(1 0 1)-oriented CrNbS₅ surface in P2₁/m, terminated by S over S, S and S by r²SCAN+rVV10 => tensile surface stress averaged over directions 0.6 N/m